Calculated properties

Zn$_2$NH$_2$F$_3$ (space group Pmn2$_1$) | HSE06 | calculated band gap E$_g$: 5.13 eV
Ni$_4$Hf$_3$Sb$_4$ (space group I-42m), neutral Ni vacancy (V$_{\mathrm{Ni}}$) | r²SCAN | ΔM$_{tot}$ per vacancy: 0.00 μ_B
TcY$_7$Si$_8$O$_{28}$ (space group P1), (110) surface | r²SCAN | γ$_{surf}$: 1.10 J/m²
Hf$_2$Al$_2$CsF$_{15}$ (space group C2) | r²SCAN | formation enthalpy: -3.87 eV atom⁻¹